First-principles data

According to DFT (PBEsol), GaSb [F-43m] (in biaxial tension in (110), equal strains in the plane, free along its normal) has a mean in-plane true stress (at 12% biaxial strain) of 8.03 GPa, a mean in-plane true stress (at 14% biaxial strain) of 8.40 GPa and a mean in-plane true stress (at 16% biaxial strain) of 8.23 GPa.

At the RPBE level, cubic CoAl [#221] (under equibiaxial tensile strain in the (111) plane, relaxed along the normal) shows a mean in-plane true stress (at 12% biaxial strain) of 27.3 GPa, a mean in-plane true stress (at 14% biaxial strain) of 28.9 GPa, a mean in-plane true stress (at 16% biaxial strain) of 29.9 GPa, a mean in-plane true stress (at 18% biaxial strain) of 30.4 GPa, a mean in-plane true stress (at 20% biaxial strain) of 30.5 GPa and a mean in-plane true stress (at 22% biaxial strain) of 30.2 GPa.